First-principles data

When tetragonal In$_2$PAs in P$\bar{4}$m2 (+1.5% uniaxial strain along [001]) is calculated with LDA (remark: without LO-TO splitting), the highest Γ-point phonon frequency is 302 cm⁻¹.
When Mo2F5 in C2/c is calculated with PET-OMat-S (machine-learned potential) (remark: not the ground state), the Debye temperature Θ$_D$ from the average sound velocity is 252.7 K.
We ran rVV10 on Y3In5N8 in Cmm2 (+2.4% biaxial strain in the (001) plane) and found that its electron effective mass is 0.16 m_e.
We ran GGA-PBE on orthorhombic ZrAlPb$_2$ in Pmma and found that its electronic density of states near the Fermi level (within about 0.4 eV) is 0.617 states/eV per atom.
When tetragonal ZrTiO$_4$ in I$\bar{4}$m2 (+1.6% biaxial strain in the (001) plane, other dimensions held) is calculated with GGA-PBE, the strain-induced change in total energy is 7.981 meV per atom and the average of the two in-plane principal stresses (tension taken as positive) is 6.236 GPa.
When a two-dimensional structure of Ge$_2$SSe is calculated with GGA-PBEsol, the unit-cell parameter a is 3.849 Å, the b lattice parameter is 4.044 Å, the nearest-neighbor distance averaged over all atoms is 2.443 Å and the distance between the outermost atomic planes is 2.492 Å.
When monoclinic Ge$_4$S$_2$SeTe in Pm (+2% uniaxial strain along [100], other dimensions held) is calculated with rev-vdW-DF2, the strain-induced change in total energy is 0.881 meV per atom and the longitudinal stress in uniaxial tension (+) or compression (−) is 0.645 GPa.
When monoclinic SnSi$_2$Ge$_3$ in Cc is calculated with r²SCAN, the volume per atom is 23.4 Å^3/atom.